Relaxed structures from a DFT study of Os on Al's site in Al2O3 (R-3c)

They can include metastable forms and reference structures, such as a clean host or a free molecule. Learned potentials proposed many of the starting structures, and made any amorphous part.

A periodic cell (Al75O114Os, net moment 1 μB), relaxed in DD-r2SCAN (32.2% exact exchange):
190
Lattice="4.7188 10.8976 -4.2966 7.0782 -9.5354 -4.2966 -11.797 -1.3622 -4.2966" pbc="T T T"
O -0.721 -1.475 -11.813
O 1.642 0.104 -11.813
O -0.843 1.383 -11.741
Al 0.022 -0.022 -10.957
Al -0.002 -2.733 -10.504
Al 2.359 1.363 -10.502
Al -2.36 1.362 -10.422
O -1.631 -5.333 -9.668
O -3.803 -4.084 -9.666
O 0.915 -4.088 -9.667
O -1.638 -2.833 -9.665
O 3.082 -2.835 -9.668
O -4.006 -1.257 -9.65
O 0.721 -1.26 -9.663
O 5.439 -1.254 -9.668
O 3.266 -0.005 -9.668
O 0.732 1.245 -9.65
O 5.423 1.242 -9.672
O 3.078 2.835 -9.666
O -3.805 4.097 -9.65
O 0.912 4.085 -9.665
O -1.63 5.341 -9.663
O -1.442 -0.005 -9.643
O -4.002 1.25 -9.643
O -1.635 2.84 -9.643
Al -4.718 -5.444 -8.835
Al 0.001 -5.449 -8.831
Al -2.364 -1.37 -8.821
Al 2.358 -1.365 -8.829
Al 7.074 -1.362 -8.83
Al -4.723 2.731 -8.821
Al 0.008 2.724 -8.821
Al 4.713 2.723 -8.835
Al -2.357 6.812 -8.829
Al -4.694 -8.152 -8.365
Al -2.359 -4.087 -8.354
Al 2.359 -4.086 -8.357
Al 4.713 0 -8.358
Al 9.443 -0.033 -8.365
Al 2.359 4.087 -8.354
Al -4.717 8.168 -8.358
Al -4.72 -0.001 -8.34
Al 0 -0.001 -8.34
Al -2.36 4.087 -8.34
O -0.917 -9.538 -7.521
O -3.072 -8.281 -7.518
O -5.441 -6.698 -7.517
O -0.728 -6.698 -7.524
O -3.273 -5.446 -7.515
O 1.442 -5.446 -7.522
O -5.441 -4.195 -7.519
O -0.724 -4.195 -7.519
O 3.994 -4.189 -7.52
O -3.083 -2.615 -7.516
O 1.637 -2.615 -7.521
O 6.354 -2.611 -7.521
O -5.635 -1.362 -7.515
O -0.914 -1.364 -7.513
O 3.803 -1.361 -7.52
O 8.521 -1.373 -7.518
O -3.083 -0.111 -7.51
O 1.637 -0.112 -7.515
O 6.346 -0.113 -7.516
O -5.443 1.473 -7.513
O -0.723 1.472 -7.51
O 3.993 1.472 -7.519
O -3.274 2.724 -7.51
O 1.446 2.725 -7.515
O 6.161 2.723 -7.517
O -5.443 3.976 -7.515
O -0.722 3.976 -7.513
O 3.992 3.975 -7.515
O -7.799 5.556 -7.515
O -3.081 5.56 -7.515
O 1.634 5.557 -7.519
O -5.631 6.808 -7.519
O -0.914 6.812 -7.521
O -3.083 8.06 -7.52
O 8.698 1.4 -7.444
O 8.66 4.027 -7.444
Al -7.071 -6.781 -6.661
Al -2.358 -6.81 -6.681
Al 2.337 -6.815 -6.698
Al -4.72 -2.724 -6.682
Al 0.002 -2.723 -6.683
Al 4.721 -2.713 -6.684
Al 9.437 -2.727 -6.681
Al -7.078 1.359 -6.683
Al -2.36 1.362 -6.671
Al 2.359 1.361 -6.682
Al 7.048 1.354 -6.661
Al -4.718 5.449 -6.682
Al -0.003 5.449 -6.683
Al 4.716 5.45 -6.681
Al -2.371 9.531 -6.684
Al 2.337 -9.562 -6.223
Al -4.711 -5.446 -6.208
Al -0.012 -5.44 -6.208
Al 4.707 -5.417 -6.223
Al -7.079 -1.363 -6.208
Al -2.359 -1.364 -6.201
Al 2.36 -1.362 -6.208
Al 7.079 -1.363 -6.205
Al -9.425 2.73 -6.208
Al -4.721 2.724 -6.201
Al 0.001 2.725 -6.201
Al 4.712 2.73 -6.208
Al -2.36 6.811 -6.208
Al 2.357 6.796 -6.208
Al 7.077 6.81 -6.205
O 2.937 -8.06 -5.422
O 0.876 -6.792 -5.368
O 5.707 -6.688 -5.422
O -1.645 -5.557 -5.372
O 3.078 -5.56 -5.366
O 7.836 -5.537 -5.368
O -8.708 -3.98 -5.371
O -3.997 -3.975 -5.37
O 0.724 -3.974 -5.373
O 5.443 -3.956 -5.376
O -6.165 -2.725 -5.371
O -1.447 -2.729 -5.374
O 3.273 -2.722 -5.372
O -8.713 -1.474 -5.372
O -3.998 -1.471 -5.368
O 0.726 -1.473 -5.378
O 5.44 -1.464 -5.371
O -6.358 0.107 -5.378
O -1.639 0.11 -5.366
O 3.082 0.11 -5.371
O -8.522 1.359 -5.373
O -3.805 1.364 -5.366
O 0.913 1.36 -5.368
O 5.626 1.366 -5.367
O -6.359 2.616 -5.374
O -1.636 2.612 -5.366
O 3.08 2.613 -5.37
O -3.995 4.197 -5.368
O 0.726 4.198 -5.374
O 5.443 4.196 -5.369
O 3.275 5.44 -5.372
O -1.447 5.452 -5.378
O 0.719 6.7 -5.373
O 5.443 6.697 -5.369
O 3.083 8.241 -5.368
O 0.915 9.532 -5.366
Os 4.718 -8.173 -4.498
Al -2.361 -4.086 -4.534
Al 2.361 -4.084 -4.533
Al -9.436 -0.004 -4.533
Al -4.725 0.004 -4.538
Al -0.002 -0.007 -4.538
Al 4.716 0.002 -4.533
Al -2.353 4.089 -4.538
Al 2.359 4.085 -4.534
Al 4.722 8.169 -4.538
Al 2.328 -6.8 -4.068
Al -4.72 -2.726 -4.061
Al 0.004 -2.733 -4.066
Al 4.721 -2.721 -4.062
Al -7.088 1.362 -4.066
Al 2.36 1.362 -4.061
Al 4.718 5.448 -4.058
Al 0.005 5.457 -4.066
Al -2.36 1.362 -4.047
O 1.628 -5.331 -3.221
O -0.915 -4.093 -3.227
O 3.807 -4.078 -3.219
O -3.084 -2.84 -3.226
O 1.64 -2.836 -3.225
O -5.448 -1.258 -3.223
O -0.711 -1.266 -3.248
O 3.998 -1.252 -3.224
O -3.276 -0.003 -3.216
O 1.453 -0.003 -3.223
O -5.46 1.248 -3.248
O -0.72 1.251 -3.216
O 3.995 1.251 -3.225
O -3.084 2.837 -3.215
O 1.641 2.836 -3.226
O -0.908 4.104 -3.248
O 3.807 4.085 -3.222
O 1.641 5.341 -3.227
Al -2.346 -1.38 -2.401
Al 2.368 -1.37 -2.387
Al 0.007 2.745 -2.401
Al 0.033 -0.006 -1.926
O 0.931 -1.374 -1.079
O -1.567 -0.237 -1.125
O 0.724 1.475 -1.07

A periodic cell (Al75O114Os, charge -1), relaxed in DD-r2SCAN (32.2% exact exchange):
190
Lattice="4.7188 10.8976 -4.2966 7.0782 -9.5354 -4.2966 -11.797 -1.3622 -4.2966" pbc="T T T"
O -0.72 -1.469 -11.815
O 1.66 0.09 -11.776
O -0.922 1.361 -11.785
Al 0.005 0.002 -10.975
Al -0.001 -2.722 -10.506
Al -2.356 1.364 -10.489
Al 2.355 1.364 -10.489
O -1.628 -5.329 -9.67
O -3.805 -4.067 -9.657
O 0.911 -4.084 -9.668
O -1.634 -2.83 -9.668
O 3.075 -2.826 -9.675
O -3.997 -1.252 -9.67
O 0.72 -1.253 -9.662
O 5.44 -1.247 -9.67
O -1.447 -0.002 -9.659
O 3.276 0.002 -9.66
O -3.996 1.248 -9.66
O 0.722 1.251 -9.652
O 5.441 1.252 -9.67
O -1.638 2.836 -9.652
O 3.084 2.834 -9.659
O -3.805 4.089 -9.662
O 0.915 4.086 -9.652
O -1.638 5.341 -9.659
Al -4.724 -5.415 -8.802
Al -0.004 -5.449 -8.835
Al -2.362 -1.363 -8.833
Al 2.357 -1.36 -8.829
Al 7.077 -1.358 -8.831
Al -4.716 2.724 -8.829
Al 0 2.724 -8.813
Al 4.72 2.723 -8.833
Al -2.359 6.813 -8.833
Al -2.357 -4.087 -8.355
Al 2.344 -4.081 -8.355
Al -4.72 0 -8.356
Al -0.002 -0.001 -8.35
Al 4.719 -0.001 -8.356
Al 9.441 -0.006 -8.359
Al -2.36 4.088 -8.35
Al 2.36 4.085 -8.35
Al -4.721 8.171 -8.355
Al -4.719 -8.173 -8.349
O -0.904 -9.532 -7.513
O -3.078 -8.29 -7.488
O -5.439 -6.693 -7.488
O -0.729 -6.7 -7.518
O -3.268 -5.419 -7.479
O 1.436 -5.45 -7.521
O -5.45 -4.19 -7.513
O -0.722 -4.195 -7.519
O 3.945 -4.168 -7.517
O -3.084 -2.613 -7.519
O 1.626 -2.608 -7.521
O 6.355 -2.591 -7.525
O -5.626 -1.367 -7.521
O -0.916 -1.368 -7.524
O 3.803 -1.36 -7.519
O 8.527 -1.36 -7.518
O -3.089 -0.113 -7.528
O 1.637 -0.108 -7.516
O 6.355 -0.102 -7.521
O -5.44 1.473 -7.519
O -0.722 1.471 -7.513
O 4 1.468 -7.528
O 8.712 1.462 -7.513
O -3.272 2.722 -7.516
O 1.445 2.726 -7.513
O 6.164 2.722 -7.519
O -5.431 3.981 -7.521
O -0.725 3.975 -7.513
O 4.001 3.978 -7.524
O 8.685 3.966 -7.479
O -7.798 5.567 -7.521
O -3.087 5.563 -7.524
O 1.634 5.559 -7.516
O -5.632 6.809 -7.519
O -0.913 6.817 -7.528
O -3.081 8.064 -7.519
Al -7.079 -6.817 -6.679
Al -2.364 -6.808 -6.679
Al 2.36 -6.807 -6.679
Al -4.72 -2.725 -6.68
Al -0.004 -2.724 -6.681
Al 4.716 -2.731 -6.689
Al 9.44 -2.728 -6.679
Al -7.083 1.367 -6.689
Al -2.358 1.354 -6.681
Al 2.365 1.368 -6.681
Al 7.079 1.362 -6.68
Al 4.72 5.445 -6.681
Al -4.717 5.452 -6.681
Al -0.009 5.451 -6.681
Al -2.36 9.537 -6.68
Al 2.357 -9.537 -6.211
Al -4.719 -5.453 -6.192
Al -0.003 -5.451 -6.21
Al 4.733 -5.454 -6.221
Al -7.076 -1.363 -6.211
Al -2.366 -1.372 -6.216
Al 2.357 -1.362 -6.207
Al 7.077 -1.36 -6.211
Al -9.45 2.714 -6.221
Al -4.718 2.725 -6.207
Al 0 2.724 -6.178
Al 4.73 2.724 -6.216
Al -2.365 6.821 -6.216
Al 2.359 6.809 -6.207
Al 7.08 6.81 -6.21
O 3.064 -8.072 -5.36
O 0.908 -6.811 -5.371
O -1.635 -5.561 -5.365
O 3.069 -5.556 -5.374
O -8.713 -3.981 -5.371
O -4 -3.975 -5.363
O 0.721 -3.979 -5.371
O 5.44 -3.967 -5.366
O -6.165 -2.724 -5.374
O -1.45 -2.735 -5.379
O 3.268 -2.719 -5.365
O -8.698 -1.483 -5.36
O -4.001 -1.476 -5.373
O 0.72 -1.479 -5.375
O 5.44 -1.469 -5.372
O -6.352 0.109 -5.372
O -1.653 0.089 -5.409
O 3.087 0.106 -5.372
O -8.516 1.358 -5.366
O -3.812 1.359 -5.372
O 0.919 1.355 -5.369
O 5.637 1.36 -5.373
O -6.349 2.615 -5.365
O -1.646 2.613 -5.369
O 3.108 2.611 -5.409
O -4 4.202 -5.375
O 0.725 4.205 -5.369
O 5.453 4.198 -5.379
O 3.279 5.449 -5.375
O -1.456 5.473 -5.409
O 0.724 6.708 -5.372
O 5.444 6.701 -5.371
O 3.08 8.277 -5.365
O 0.911 9.533 -5.372
O 5.504 -6.784 -5.242
O 7.888 -5.462 -5.243
Al 4.692 -8.195 -4.505
Al -2.361 -4.089 -4.533
Al 2.361 -4.09 -4.538
Al -9.406 -0.013 -4.505
Al -4.723 -0.003 -4.534
Al -0.022 -0.014 -4.542
Al 4.723 -0.002 -4.534
Al -2.361 4.112 -4.542
Al 2.382 4.075 -4.542
Al 4.72 8.176 -4.538
Al 2.358 -6.808 -4.058
Al -4.719 -2.724 -4.059
Al 0.002 -2.741 -4.058
Al 4.711 -2.725 -4.063
Al 2.366 1.348 -4.062
Al -7.075 1.369 -4.063
Al -2.376 1.363 -4.062
Al 0.008 5.462 -4.062
Al 4.731 5.459 -4.058
O -0.797 1.093 -3.288
O 1.81 2.85 -3.288
O -1.015 4.23 -3.288
O 1.634 -5.338 -3.222
O -0.915 -4.098 -3.224
O 3.806 -4.092 -3.221
O -3.084 -2.837 -3.222
O 1.642 -2.842 -3.224
O -5.449 -1.256 -3.225
O -0.723 -1.31 -3.22
O 3.995 -1.256 -3.221
O -3.294 -0.012 -3.228
O 1.45 -0.01 -3.221
O 4.016 1.24 -3.228
O -5.445 1.254 -3.221
O -3.093 2.835 -3.221
O 3.855 4.116 -3.22
O 1.642 5.347 -3.221
Al -2.354 -1.361 -2.392
Al 2.355 -1.363 -2.382
Os 0 2.724 -2.291
Al -0.003 0.015 -1.924
O 0.917 -1.375 -1.077
O -1.644 -0.116 -1.07
O 0.763 1.348 -0.946

A periodic cell (Al75O114Os, charge +1, net moment 2 μB), relaxed in r2SCAN:
190
Lattice="4.7594 10.9914 -4.332 7.1392 -9.6175 -4.332 -11.8986 -1.3739 -4.332" pbc="T T T"
O -0.732 -1.488 -11.911
O 1.649 0.113 -11.915
O -0.922 1.373 -11.913
Al -0.002 -0.003 -11.075
Al 0.001 -2.749 -10.586
Al -2.381 1.374 -10.586
Al 2.379 1.374 -10.596
O 5.487 1.261 -9.75
O 3.108 2.859 -9.751
O 0.922 4.124 -9.754
O -1.645 -5.378 -9.744
O -3.835 -4.125 -9.749
O 0.923 -4.12 -9.743
O -1.651 -2.859 -9.747
O 3.111 -2.859 -9.745
O -4.031 -1.264 -9.749
O 0.727 -1.261 -9.749
O 5.488 -1.265 -9.746
O -1.459 0 -9.747
O 3.3 0.001 -9.749
O -4.031 1.261 -9.745
O 0.73 1.263 -9.75
O -1.652 2.86 -9.749
O -3.835 4.12 -9.744
O -1.651 5.384 -9.744
Al -4.762 -5.492 -8.902
Al 0.005 -5.491 -8.899
Al -2.381 -1.376 -8.909
Al 2.379 -1.376 -8.924
Al 7.141 -1.376 -8.909
Al -4.753 2.749 -8.902
Al -0.004 2.751 -8.927
Al 4.762 2.75 -8.924
Al -2.378 6.866 -8.9
Al -4.761 -8.242 -8.406
Al -2.38 -4.121 -8.421
Al 2.378 -4.123 -8.422
Al -4.748 0.009 -8.419
Al -0.014 -0.002 -8.432
Al 4.768 -0.009 -8.433
Al 9.518 -0.002 -8.42
Al -2.381 4.126 -8.422
Al 2.385 4.137 -8.437
Al -4.765 8.241 -8.409
O -0.924 -9.619 -7.585
O -3.108 -8.356 -7.586
O -5.491 -6.758 -7.578
O -0.729 -6.759 -7.583
O -3.302 -5.495 -7.584
O 1.457 -5.494 -7.579
O -5.49 -4.234 -7.58
O -0.731 -4.235 -7.58
O 4.027 -4.23 -7.578
O -3.107 -2.638 -7.582
O 1.643 -2.636 -7.583
O 6.409 -2.637 -7.582
O -5.66 -1.38 -7.58
O -0.923 -1.373 -7.581
O 3.833 -1.372 -7.578
O 8.596 -1.375 -7.582
O -3.107 -0.112 -7.583
O 1.648 -0.113 -7.59
O 6.41 -0.114 -7.581
O -5.476 1.493 -7.577
O -0.732 1.491 -7.585
O 4.038 1.484 -7.594
O 8.791 1.483 -7.579
O 6.222 2.742 -7.582
O -3.295 2.751 -7.579
O 1.45 2.759 -7.602
O -5.485 4.011 -7.577
O -0.728 4.019 -7.583
O 4.036 4.011 -7.588
O 8.789 4.009 -7.578
O -7.867 5.603 -7.58
O -3.108 5.608 -7.578
O 1.651 5.607 -7.582
O -5.681 6.867 -7.574
O -0.923 6.872 -7.579
O -3.111 8.133 -7.581
Al 2.378 1.389 -6.866
Al -7.14 -6.871 -6.738
Al -2.381 -6.867 -6.746
Al 2.377 -6.869 -6.738
Al -4.752 -2.756 -6.737
Al -0.013 -2.752 -6.741
Al 4.762 -2.749 -6.74
Al 9.522 -2.738 -6.738
Al -7.109 1.409 -6.716
Al -2.384 1.372 -6.741
Al 7.149 1.364 -6.741
Al -4.758 5.497 -6.737
Al 0.002 5.508 -6.742
Al 4.761 5.501 -6.744
Al -2.379 9.617 -6.745
Al 2.378 -9.616 -6.254
Al -4.762 -5.496 -6.256
Al 0.001 -5.495 -6.255
Al 4.744 -5.487 -6.252
Al -2.39 -1.379 -6.262
Al 2.364 -1.412 -6.283
Al 7.147 -1.379 -6.262
Al -4.747 2.755 -6.253
Al -0.032 2.776 -6.286
Al 4.804 2.759 -6.28
Al -2.379 6.868 -6.255
Al 2.379 6.882 -6.265
Al 7.139 6.856 -6.253
Al -7.124 -1.378 -6.227
Al -9.517 2.772 -6.224
O 0.854 1.336 -5.469
O 3.119 2.704 -5.479
O 3.106 -8.132 -5.412
O 0.922 -6.868 -5.416
O 5.67 -6.868 -5.41
O -1.651 -5.605 -5.418
O 3.104 -5.606 -5.412
O 7.862 -5.607 -5.408
O -8.788 -4.018 -5.412
O -4.031 -4.012 -5.416
O 0.728 -4.009 -5.414
O 5.485 -4.011 -5.412
O -6.217 -2.753 -5.411
O -1.459 -2.747 -5.418
O 3.299 -2.747 -5.414
O -8.792 -1.487 -5.422
O -4.033 -1.488 -5.414
O 0.73 -1.484 -5.413
O 5.498 -1.495 -5.418
O -6.402 0.117 -5.401
O -1.672 0.106 -5.417
O 3.146 0.094 -5.444
O -8.599 1.376 -5.425
O -3.838 1.378 -5.412
O 5.677 1.372 -5.412
O -6.407 2.643 -5.415
O -1.653 2.638 -5.414
O -4.028 4.237 -5.411
O 0.734 4.223 -5.41
O 5.495 4.236 -5.414
O -1.455 5.493 -5.412
O 3.31 5.517 -5.423
O 0.731 6.753 -5.415
O 5.491 6.757 -5.412
O 3.106 8.356 -5.413
O 0.918 9.616 -5.415
Al 4.751 -8.245 -4.566
Al -2.382 -4.118 -4.579
Al 2.377 -4.125 -4.569
Al -9.521 -0.001 -4.577
Al -4.755 0 -4.568
Al -0.064 -0.044 -4.564
Al 4.83 -0.03 -4.556
Al -2.383 4.124 -4.57
Al 2.384 4.2 -4.584
Al 4.755 8.237 -4.568
Al 2.382 -6.87 -4.09
Al 0.001 -2.762 -4.086
Al 4.758 -2.759 -4.087
Al -4.761 -2.747 -4.089
Al -7.136 1.372 -4.079
Al -2.391 1.379 -4.089
Os 2.363 1.38 -4.144
Al -0.012 5.497 -4.086
Al 4.774 5.501 -4.09
O -0.924 -4.124 -3.252
O 4.035 -1.256 -3.255
O -0.727 1.253 -3.253
O 3.825 4.118 -3.26
O 1.651 -5.39 -3.247
O 3.836 -4.124 -3.246
O -3.113 -2.862 -3.249
O 1.651 -2.871 -3.243
O -5.488 -1.263 -3.248
O -0.751 -1.279 -3.247
O 1.413 -0.098 -3.219
O -3.304 0.002 -3.246
O -5.488 1.265 -3.244
O 4.126 1.268 -3.208
O -3.11 2.862 -3.245
O 1.606 2.903 -3.214
O -0.928 4.122 -3.243
O 1.65 5.39 -3.249
Al -2.396 -1.378 -2.405
Al 2.399 -1.414 -2.378
Al -0.057 2.746 -2.368
Al -0.021 -0.022 -1.897
O 0.919 -1.385 -1.068
O -1.66 -0.112 -1.078
O 0.724 1.479 -1.093

A periodic cell (Al75O114Os, net moment 1 μB), relaxed in r2SCAN:
190
Lattice="4.7594 10.9914 -4.332 7.1392 -9.6175 -4.332 -11.8986 -1.3739 -4.332" pbc="T T T"
O -0.727 -1.488 -11.911
O 1.657 0.104 -11.909
O -0.848 1.395 -11.834
Al 0.023 -0.025 -11.049
Al -0.002 -2.757 -10.589
Al 2.379 1.375 -10.586
Al -2.38 1.374 -10.508
O 5.47 1.253 -9.752
O -1.645 -5.379 -9.748
O -3.836 -4.119 -9.746
O 0.923 -4.123 -9.747
O -1.652 -2.858 -9.745
O 3.108 -2.86 -9.747
O -4.041 -1.268 -9.73
O 0.727 -1.271 -9.743
O 5.486 -1.265 -9.748
O -1.454 -0.005 -9.723
O 3.294 -0.005 -9.747
O -4.037 1.261 -9.723
O 0.738 1.256 -9.73
O -1.649 2.865 -9.723
O 3.105 2.859 -9.746
O -3.837 4.133 -9.73
O 0.92 4.12 -9.745
O -1.644 5.387 -9.743
Al -4.759 -5.491 -8.91
Al 0 -5.496 -8.906
Al -2.385 -1.381 -8.896
Al 2.379 -1.377 -8.904
Al 7.135 -1.374 -8.904
Al 0.008 2.747 -8.896
Al 4.754 2.746 -8.91
Al -4.764 2.755 -8.896
Al -2.377 6.87 -8.904
Al -4.737 -8.225 -8.432
Al -2.38 -4.123 -8.421
Al 2.379 -4.121 -8.424
Al -4.76 0 -8.406
Al 0 -0.001 -8.406
Al 4.754 0 -8.425
Al 9.524 -0.029 -8.432
Al -2.38 4.122 -8.406
Al 2.379 4.122 -8.421
Al -4.758 8.239 -8.425
O -0.925 -9.62 -7.583
O -3.099 -8.353 -7.58
O -5.488 -6.755 -7.579
O -0.734 -6.755 -7.586
O -3.301 -5.493 -7.577
O 1.454 -5.493 -7.585
O -5.487 -4.231 -7.581
O -0.73 -4.231 -7.581
O 4.028 -4.225 -7.581
O -3.109 -2.638 -7.578
O 1.651 -2.638 -7.583
O 6.409 -2.633 -7.583
O -5.684 -1.374 -7.577
O -0.922 -1.376 -7.574
O 3.835 -1.373 -7.582
O 8.594 -1.384 -7.58
O -3.109 -0.112 -7.571
O 1.651 -0.114 -7.577
O 6.401 -0.114 -7.577
O -5.49 1.486 -7.574
O -0.729 1.485 -7.571
O 4.027 1.485 -7.581
O -3.302 2.748 -7.571
O 1.458 2.748 -7.578
O 6.213 2.747 -7.579
O -5.489 4.011 -7.578
O -0.728 4.011 -7.574
O 4.026 4.009 -7.577
O -7.866 5.604 -7.577
O -3.108 5.608 -7.577
O 1.648 5.605 -7.581
O -5.68 6.867 -7.581
O -0.922 6.87 -7.583
O -3.11 8.129 -7.582
O 8.771 1.41 -7.502
O 8.734 4.064 -7.502
Al 2.357 -6.873 -6.756
Al -2.378 -6.869 -6.739
Al -7.13 -6.837 -6.717
Al 9.518 -2.75 -6.739
Al -4.761 -2.748 -6.739
Al 0.001 -2.747 -6.74
Al 4.761 -2.737 -6.74
Al -7.139 1.371 -6.74
Al -2.38 1.374 -6.727
Al 2.379 1.373 -6.739
Al 7.106 1.366 -6.717
Al -4.759 5.496 -6.739
Al -0.003 5.496 -6.74
Al 4.757 5.497 -6.739
Al -2.391 9.614 -6.74
Al 2.359 -9.645 -6.271
Al -4.751 -5.493 -6.257
Al -0.012 -5.488 -6.257
Al 4.745 -5.464 -6.271
Al -7.14 -1.375 -6.257
Al -2.38 -1.376 -6.25
Al 2.38 -1.374 -6.257
Al 7.14 -1.375 -6.254
Al -4.761 2.748 -6.25
Al 0.001 2.748 -6.25
Al -9.506 2.753 -6.257
Al 4.752 2.754 -6.257
Al -2.381 6.87 -6.257
Al 2.378 6.855 -6.257
Al 7.138 6.869 -6.254
O 2.962 -8.13 -5.466
O 5.756 -6.745 -5.466
O 0.885 -6.851 -5.413
O -1.659 -5.605 -5.416
O 3.104 -5.607 -5.411
O 7.902 -5.585 -5.413
O -8.783 -4.014 -5.415
O -4.031 -4.009 -5.415
O 0.73 -4.008 -5.418
O 5.489 -3.99 -5.42
O -1.459 -2.752 -5.418
O -6.218 -2.748 -5.415
O 3.301 -2.745 -5.416
O -8.788 -1.487 -5.416
O -4.032 -1.484 -5.412
O 0.732 -1.486 -5.422
O 5.487 -1.477 -5.415
O -6.413 0.108 -5.422
O -1.653 0.111 -5.41
O 3.108 0.111 -5.415
O -8.595 1.371 -5.418
O -3.837 1.375 -5.41
O 0.921 1.372 -5.412
O 5.674 1.379 -5.411
O -6.414 2.639 -5.418
O -1.65 2.635 -5.41
O 3.107 2.635 -5.415
O -4.029 4.233 -5.412
O 0.732 4.234 -5.418
O 5.49 4.233 -5.413
O -1.46 5.499 -5.422
O 3.303 5.488 -5.416
O 0.725 6.757 -5.417
O 5.49 6.755 -5.414
O 3.11 8.313 -5.413
O 0.923 9.613 -5.411
Al -2.381 -4.122 -4.574
Al 2.381 -4.119 -4.572
Al -9.517 -0.003 -4.572
Al -4.765 0.004 -4.578
Al -0.002 -0.007 -4.578
Al 4.757 0.002 -4.572
Al -2.373 4.124 -4.578
Al 2.379 4.121 -4.574
Al 4.763 8.24 -4.578
Os 4.759 -8.244 -4.534
Al 2.352 -6.86 -4.1
Al 0.004 -2.756 -4.097
Al -4.761 -2.749 -4.092
Al 4.762 -2.744 -4.093
Al -7.149 1.374 -4.097
Al -2.38 1.374 -4.076
Al 2.38 1.373 -4.092
Al 0.004 5.504 -4.097
Al 4.758 5.495 -4.089
O -0.923 -4.128 -3.254
O -3.11 -2.865 -3.253
O 1.654 -2.861 -3.251
O -0.717 -1.277 -3.275
O 4.033 -1.262 -3.25
O -5.507 1.259 -3.275
O 4.029 1.262 -3.251
O 1.655 2.86 -3.253
O -0.916 4.139 -3.275
O 1.655 5.387 -3.254
O 1.643 -5.378 -3.248
O 3.84 -4.113 -3.245
O -5.495 -1.268 -3.25
O -3.304 -0.003 -3.242
O 1.465 -0.003 -3.249
O -0.726 1.262 -3.242
O -3.111 2.862 -3.242
O 3.84 4.121 -3.249
Al -2.367 -1.392 -2.424
Al 2.388 -1.382 -2.408
Al 0.008 2.768 -2.424
Al 0.034 -0.004 -1.939
O 0.939 -1.385 -1.088
O -1.581 -0.239 -1.134
O 0.731 1.489 -1.079
